{"compound": "ZrHf5Mg3N3", "space_group": "Cm", "method": "DFT (r2SCAN)", "remark": "doubtful", "alloy formation enthalpy from the C2/m parent compounds MgZr2N and MgHf2N [meV per atom]": -0.985}